Computed values

r2SCAN gives Dy-substituted polar orthorhombic HfO₂ with Dy on 6.25% of cation sites and 1.56% of the O sites vacant to compensate it (0 GPa, Hf₃₀Dy₂O₆₃ quasirandom supercell, single configuration) a mean static permittivity (at fixed strain) of 21.8, a static permittivity along the long axis a (at fixed strain) of 19.2, a static permittivity along b (at fixed strain) of 23.2 and a static permittivity along the polar axis c (at fixed strain) of 22.9.
PBEsol predicts that Si-doped polar orthorhombic Hf₀.₅Zr₀.₅O₂ (Pca2₁) with Si on 6.25% of cation sites ((001) film, -3% biaxial strain, one Hf₁₅Zr₁₅Si₂O₆₄ SQS) (remark: not checked against measurements) has a mean static permittivity (at fixed strain) of 22.5, a static permittivity normal to the film (at fixed strain) of 25.3, a mean optical permittivity of 5.27, a static permittivity along the long axis a (at fixed strain) of 19.8, a static permittivity along b (at fixed strain) of 22.5 and a static permittivity along the polar axis c (at fixed strain) of 25.3.
r2SCAN predicts that yttrium–scandium co-doped tetragonal ZrO₂ (P42/nmc), on 3.12% and 3.12% of cation sites respectively, with 1.56% of O sites vacant as compensation (0 GPa, Zr₃₀YScO₆₃ quasirandom supercell, single configuration) (remark: the same calculation in r2SCAN+rVV10 missed its lab check) has a mean static permittivity (at fixed strain) of 51.1, a lowest principal static permittivity (at fixed strain) of 19.5, a middle principal static permittivity (at fixed strain) of 63.3 and a highest principal static permittivity (at fixed strain) of 70.7.
r2SCAN+rVV10 gives polar orthorhombic (Pca21) HfO2 with Pb on 3.12% of the cation sites and compensating vacancies on 1.56% of the O sites (stress-free, one quasi-random Hf31PbO63 cell) a mean static permittivity (at fixed strain) of 21.5, a static permittivity along the long axis a (at fixed strain) of 19.4, a static permittivity along b (at fixed strain) of 22.6 and a static permittivity along the polar axis c (at fixed strain) of 22.4.
LDA gives aluminum–scandium co-doped tetragonal Hf₀.₅Zr₀.₅O₂ (P42/nmc), on 6.25% and 6.25% of cation sites respectively, with 3.12% of O sites vacant as compensation (0 GPa, Hf₁₄Zr₁₄Al₂Sc₂O₆₂ quasirandom supercell, single configuration) (remark: the same calculation in r2SCAN+rVV10 missed its lab check; the tetragonal cell is distorted, and is tetragonal only on average; the cell is held, and may deform if free; linear only in small fields) a mean static permittivity (at fixed strain) of 35.2, a lowest principal static permittivity (at fixed strain) of 24.0, a middle principal static permittivity (at fixed strain) of 32.9 and a highest principal static permittivity (at fixed strain) of 48.8.
r2SCAN+rVV10 gives the P21/c monoclinic phase of HfO₂ with Al dopants at 12.5% of cation sites and charge-neutralizing O vacancies at 3.12% of sites (0 GPa, Hf₂₈Al₄O₆₂ quasirandom supercell, single configuration) a mean static permittivity (at fixed strain) of 17.2, a lowest principal static permittivity (at fixed strain) of 14.2, a middle principal static permittivity (at fixed strain) of 18.5 and a highest principal static permittivity (at fixed strain) of 18.9.
r2SCAN gives Y-doped tetragonal (P42/nmc) Hf₀.₅Zr₀.₅O₂ with Y on 6.25% of cation sites and compensating vacancies on 1.56% of O sites (Hf₁₅Zr₁₅Y₂O₆₃ SQS supercell, one configuration, matched to the polar phase's (111) plane at +1% biaxial strain, own lowest-energy orientation) (remark: the same calculation in r2SCAN+rVV10 missed its lab check; the tetragonal cell is distorted, and is tetragonal only on average) a mean static permittivity (at fixed strain) of 36.9, a static permittivity normal to the film (at fixed strain, with its fourfold axis at about 55° to the film's normal) of 30.5, a lowest principal static permittivity (at fixed strain) of 20.2, a middle principal static permittivity (at fixed strain) of 36.8 and a highest principal static permittivity (at fixed strain) of 53.7.
r2SCAN+rVV10 predicts that tetragonal (P42/nmc) Hf0.5Zr0.5O2 with Gd on 6.25% of the cation sites and compensating vacancies on 1.56% of the O sites (clamped to the polar phase's (001) plane at -1% biaxial strain, in its own lowest orientation, one quasi-random Hf15Zr15Gd2O63 cell) (remark: this method missed its lab check; the tetragonal cell is distorted, and is tetragonal only on average) has a mean static permittivity (at fixed strain) of 35.6, a static permittivity normal to the film (at fixed strain, with its fourfold axis along the film's normal) of 21.7, a lowest principal static permittivity (at fixed strain) of 21.6, a middle principal static permittivity (at fixed strain) of 38.3 and a highest principal static permittivity (at fixed strain) of 46.9.
LDA gives monoclinic ZrO₂, space group P21/c, with Ti substituted on 6.25% of the cation sublattice (Zr₃₀Ti₂O₆₄ SQS supercell, one configuration, matched to the polar phase's (001) plane at +3% biaxial strain, own lowest-energy orientation) (remark: not checked against measurements) a mean static permittivity (at fixed strain) of 20.7, a static permittivity normal to the film (at fixed strain, with its long axis in the film's plane and its twofold axis in the film's plane) of 23.4, a mean optical permittivity of 5.39, a lowest principal static permittivity (at fixed strain) of 17.2, a middle principal static permittivity (at fixed strain) of 21.5 and a highest principal static permittivity (at fixed strain) of 23.5.
r2SCAN predicts that monoclinic (P21/c) Hf0.5Zr0.5O2 with Ga on 6.25% of the cation sites and compensating vacancies on 1.56% of the O sites (clamped to the polar phase's (001) plane at +3% biaxial strain, in its own lowest orientation, one quasi-random Hf15Zr15Ga2O63 cell) (remark: not checked against measurements) has a mean static permittivity (at fixed strain) of 19.0, a static permittivity normal to the film (at fixed strain, with its long axis in the film's plane and its twofold axis in the film's plane) of 20.7, a mean optical permittivity of 4.62, a lowest principal static permittivity (at fixed strain) of 16.3, a middle principal static permittivity (at fixed strain) of 19.6 and a highest principal static permittivity (at fixed strain) of 21.2.
PBEsol gives the P21/c monoclinic phase of ZrO₂ with Ca dopants at 3.12% of cation sites and charge-neutralizing O vacancies at 1.56% of sites (Zr₃₁CaO₆₃ SQS supercell, one configuration, matched to the polar phase's (001) plane at -2% biaxial strain, own lowest-energy orientation) (remark: not checked against measurements) a mean static permittivity (at fixed strain) of 19.4, a static permittivity normal to the film (at fixed strain, with its long axis along the film's normal and its twofold axis in the film's plane) of 16.5, a mean optical permittivity of 5.26, a lowest principal static permittivity (at fixed strain) of 16.2, a middle principal static permittivity (at fixed strain) of 20.4 and a highest principal static permittivity (at fixed strain) of 21.4.
r2SCAN+rVV10 with PBEsol's Born charges and ε∞ predicts that rutile TiO2 ((001) film strained 25% of the way to the lattice of IrO2, space group P42/mnm, the ideal rutile cell's axes a ≤ b, single domain at 0 K and fixed strain) (remark: this method missed its lab check; functionals disagree over twofold along one direction; undoped rutile TiO2 comes out much too soft) has a mean static permittivity of 264, a static permittivity normal to the film of 355, a static permittivity along a of 219, a static permittivity along b of 219 and a static permittivity along c of 355.
r2SCAN+rVV10 gives Mg-substituted polar orthorhombic HfO₂ with Mg on 9.38% of cation sites and 4.69% of the O sites vacant to compensate it (0 GPa, Hf₂₉Mg₃O₆₁ quasirandom supercell, single configuration) a mean static permittivity (at fixed strain) of 22.0, a static permittivity along the long axis a (at fixed strain) of 18.6, a static permittivity along b (at fixed strain) of 22.3 and a static permittivity along the polar axis c (at fixed strain) of 25.0.
r2SCAN+rVV10 with PBEsol's Born charges and ε∞ gives rutile TiO2 with 1 Hf for Ti in 8 formula units ((001) film at -2% biaxial strain, space group C2/m, the ideal rutile cell's axes a ≤ b, single domain at 0 K and fixed strain) (remark: this method missed its lab check; undoped rutile TiO2 comes out much too soft) a mean static permittivity of 209, a static permittivity normal to the film of 291, a static permittivity along a of 169, a static permittivity along b of 169 and a static permittivity along c of 291.
r2SCAN+rVV10 gives tetragonal (P42/nmc) HfO2 with Ti on 9.38% of the cation sites (stress-free, one quasi-random Hf29Ti3O64 cell) (remark: this method missed its lab check; the tetragonal cell is distorted, and is tetragonal only on average; the cell is held, and may deform if free; linear only in small fields) a mean static permittivity (at fixed strain) of 47.2, a lowest principal static permittivity (at fixed strain) of 18.2, a middle principal static permittivity (at fixed strain) of 53.2 and a highest principal static permittivity (at fixed strain) of 70.3.
r2SCAN+rVV10 gives Sr-doped tetragonal (P42/nmc) Hf₀.₅Zr₀.₅O₂ with Sr on 6.25% of cation sites and compensating vacancies on 3.12% of O sites (Hf₁₅Zr₁₅Sr₂O₆₂ SQS supercell, one configuration, matched to the polar phase's (111) plane at -2% biaxial strain, own lowest-energy orientation) (remark: this method missed its lab check; the tetragonal cell is distorted, and is tetragonal only on average) a mean static permittivity (at fixed strain) of 28.1, a static permittivity normal to the film (at fixed strain, with its fourfold axis at about 55° to the film's normal) of 31.9, a lowest principal static permittivity (at fixed strain) of 25.4, a middle principal static permittivity (at fixed strain) of 26.3 and a highest principal static permittivity (at fixed strain) of 32.5.
HSE06 predicts that polar orthorhombic (Pca21) HfO₂ with Nb on 3.12% of the cation sites and N on 1.56% of the anion sites (0 GPa, Hf₃₁NbO₆₃N quasirandom supercell, single configuration) has a mean static permittivity (at fixed strain) of 21.5, a static permittivity along the long axis a (at fixed strain) of 18.6, a static permittivity along b (at fixed strain) of 23.3 and a static permittivity along the polar axis c (at fixed strain) of 22.5.
r2SCAN+rVV10 with PBEsol's Born charges and ε∞ gives rocksalt MgO ((001) thin film, +1% in-plane biaxial strain, I4/mmm, pseudocubic setting with a ≤ b, single domain, clamped cell, 0 K) (remark: not checked against measurements; r2SCAN+rVV10 misses the rise in permittivity seen in real (Be,Mg)O films) a mean static permittivity of 9.93, a static permittivity normal to the film of 8.68, a static permittivity along a of 10.5, a static permittivity along b of 10.5 and a static permittivity along c of 8.68.
r2SCAN predicts that La-substituted polar orthorhombic HfO₂ with La on 18.8% of cation sites and 4.69% of the O sites vacant to compensate it (0 GPa, Hf₂₆La₆O₆₁ quasirandom supercell, single configuration) (remark: the polar phase is strongly distorted) has a mean static permittivity (at fixed strain) of 24.0, a static permittivity along the long axis a (at fixed strain) of 23.2, a static permittivity along b (at fixed strain) of 23.4 and a static permittivity along the polar axis c (at fixed strain) of 25.5.
PBEsol gives Y-doped tetragonal (P42/nmc) HfO₂ with Y on 6.25% of cation sites and compensating vacancies on 1.56% of O sites (Hf₃₀Y₂O₆₃ SQS supercell, one configuration, matched to the polar phase's (111) plane at 0% biaxial strain, own lowest-energy orientation) (remark: the same calculation in r2SCAN+rVV10 missed its lab check; the tetragonal cell is distorted, and is tetragonal only on average) a mean static permittivity (at fixed strain) of 47.9, a static permittivity normal to the film (at fixed strain, with its fourfold axis at about 55° to the film's normal) of 40.7, a lowest principal static permittivity (at fixed strain) of 20.5, a middle principal static permittivity (at fixed strain) of 45.3 and a highest principal static permittivity (at fixed strain) of 78.0.
HSE06 predicts that P42/nmc tetragonal ZrO₂ containing 3.12% indium and 3.12% niobium on the metal sites (0 GPa, Zr₃₀InNbO₆₄ quasirandom supercell, single configuration) (remark: the same calculation in r2SCAN+rVV10 missed its lab check) has a mean static permittivity (at fixed strain) of 57.8, a lowest principal static permittivity (at fixed strain) of 18.4, a middle principal static permittivity (at fixed strain) of 75.0 and a highest principal static permittivity (at fixed strain) of 79.9.
r2SCAN+rVV10 gives monoclinic (P21/c) Hf0.5Zr0.5O2 with Ca on 3.12% of the cation sites and compensating vacancies on 1.56% of the O sites (clamped to the polar phase's (001) plane at -3% biaxial strain, in its own lowest orientation, one quasi-random Zr16Hf15CaO63 cell) (remark: not checked against measurements) a mean static permittivity (at fixed strain) of 17.3, a static permittivity normal to the film (at fixed strain, with its long axis along the film's normal and its twofold axis in the film's plane) of 15.1, a mean optical permittivity of 4.72, a lowest principal static permittivity (at fixed strain) of 14.8, a middle principal static permittivity (at fixed strain) of 18.0 and a highest principal static permittivity (at fixed strain) of 19.0.
r2SCAN+rVV10 gives Ti-doped polar orthorhombic Hf₀.₅Zr₀.₅O₂ (Pca2₁) with Ti on 6.25% of cation sites ((001) film, +1% biaxial strain, one Hf₁₅Zr₁₅Ti₂O₆₄ SQS) (remark: not checked against measurements) a mean static permittivity (at fixed strain) of 26.4, a static permittivity normal to the film (at fixed strain) of 27.9, a mean optical permittivity of 5.00, a static permittivity along the long axis a (at fixed strain) of 22.1, a static permittivity along b (at fixed strain) of 29.2 and a static permittivity along the polar axis c (at fixed strain) of 27.9.
r2SCAN+rVV10 gives the P21/c monoclinic phase of HfO₂ with Er dopants at 6.25% of cation sites and charge-neutralizing O vacancies at 1.56% of sites (Hf₃₀Er₂O₆₃ SQS supercell, one configuration, matched to the polar phase's (111) plane at +2% biaxial strain, own lowest-energy orientation) (remark: not checked against measurements) a mean static permittivity (at fixed strain) of 17.9, a static permittivity normal to the film (at fixed strain, with its long axis at about 55° to the film's normal, its twofold axis at about 55° to the film's normal and the normal within its obtuse angle) of 18.6, a mean optical permittivity of 4.64, a lowest principal static permittivity (at fixed strain) of 15.3, a middle principal static permittivity (at fixed strain) of 18.9 and a highest principal static permittivity (at fixed strain) of 19.5.
PBEsol gives the P21/c monoclinic phase of Hf₀.₅Zr₀.₅O₂ with Lu dopants at 6.25% of cation sites and charge-neutralizing O vacancies at 1.56% of sites (Hf₁₅Zr₁₅Lu₂O₆₃ SQS supercell, one configuration, matched to the polar phase's (001) plane at 0% biaxial strain, own lowest-energy orientation) (remark: not checked against measurements) a mean static permittivity (at fixed strain) of 19.1, a static permittivity normal to the film (at fixed strain, with its long axis along the film's normal and its twofold axis in the film's plane) of 16.1, a mean optical permittivity of 5.08, a lowest principal static permittivity (at fixed strain) of 15.9, a middle principal static permittivity (at fixed strain) of 20.5 and a highest principal static permittivity (at fixed strain) of 20.9.
LDA predicts that polar orthorhombic (Pca21) Hf₀.₅Zr₀.₅O₂ with Y on 6.25% of the cation sites and Ta on 6.25% of the cation sites ((001) film, +2% biaxial strain, one Hf₁₄Zr₁₄Y₂Ta₂O₆₄ SQS) (remark: not checked against measurements) has a mean static permittivity (at fixed strain) of 25.6, a static permittivity normal to the film (at fixed strain) of 25.2, a mean optical permittivity of 5.34, a static permittivity along the long axis a (at fixed strain) of 22.0, a static permittivity along b (at fixed strain) of 29.4 and a static permittivity along the polar axis c (at fixed strain) of 25.2.
HSE06 gives the P21/c monoclinic phase of Hf₀.₅Zr₀.₅O₂ with Cd dopants at 3.12% of cation sites and charge-neutralizing O vacancies at 1.56% of sites (0 GPa, Zr₁₆Hf₁₅CdO₆₃ quasirandom supercell, single configuration) a mean static permittivity (at fixed strain) of 18.0, a lowest principal static permittivity (at fixed strain) of 15.3, a middle principal static permittivity (at fixed strain) of 18.8 and a highest principal static permittivity (at fixed strain) of 20.0.
HSE06 predicts that P42/nmc tetragonal HfO₂ containing 6.25% aluminum and 6.25% tantalum on the metal sites (0 GPa, Hf₂₈Al₂Ta₂O₆₄ quasirandom supercell, single configuration) (remark: the same calculation in r2SCAN+rVV10 missed its lab check; the tetragonal cell is distorted, and is tetragonal only on average) has a mean static permittivity (at fixed strain) of 21.8, a lowest principal static permittivity (at fixed strain) of 16.0, a middle principal static permittivity (at fixed strain) of 23.5 and a highest principal static permittivity (at fixed strain) of 25.7.
PBEsol predicts that Gd-doped tetragonal (P42/nmc) HfO₂ with Gd on 12.5% of cation sites and compensating vacancies on 3.12% of O sites (Hf₂₈Gd₄O₆₂ SQS supercell, one configuration, matched to the polar phase's (001) plane at 0% biaxial strain, own lowest-energy orientation) (remark: the same calculation in r2SCAN+rVV10 missed its lab check; the tetragonal cell is distorted, and is tetragonal only on average) has a mean static permittivity (at fixed strain) of 26.0, a static permittivity normal to the film (at fixed strain, with its fourfold axis in the film's plane) of 29.4, a lowest principal static permittivity (at fixed strain) of 19.8, a middle principal static permittivity (at fixed strain) of 27.7 and a highest principal static permittivity (at fixed strain) of 30.4.
PBEsol gives B-doped tetragonal (P42/nmc) ZrO₂ with B on 6.25% of cation sites and compensating vacancies on 1.56% of O sites (0 GPa, Zr₃₀B₂O₆₃ quasirandom supercell, single configuration) (remark: the same calculation in r2SCAN+rVV10 missed its lab check; the tetragonal cell is distorted, and is tetragonal only on average) a mean static permittivity (at fixed strain) of 32.0, a lowest principal static permittivity (at fixed strain) of 27.7, a middle principal static permittivity (at fixed strain) of 31.0 and a highest principal static permittivity (at fixed strain) of 37.2.
PBEsol gives tetragonal (P42/nmc) ZrO2 with Ga on 6.25% of the cation sites and Ta on 6.25% of the cation sites (stress-free, one quasi-random Zr28Ga2Ta2O64 cell) (remark: the same calculation in r2SCAN+rVV10 missed its lab check; the cell is held, and may deform if free) a mean static permittivity (at fixed strain) of 55.1, a lowest principal static permittivity (at fixed strain) of 19.0, a middle principal static permittivity (at fixed strain) of 69.3 and a highest principal static permittivity (at fixed strain) of 77.0.
LDA predicts that Ti-doped polar orthorhombic HfO₂ (Pca2₁) with Ti on 6.25% of cation sites ((001) film, -2% biaxial strain, one Hf₃₀Ti₂O₆₄ SQS) (remark: not checked against measurements) has a mean static permittivity (at fixed strain) of 21.1, a static permittivity normal to the film (at fixed strain) of 21.3, a mean optical permittivity of 5.33, a static permittivity along the long axis a (at fixed strain) of 19.0, a static permittivity along b (at fixed strain) of 23.1 and a static permittivity along the polar axis c (at fixed strain) of 21.3.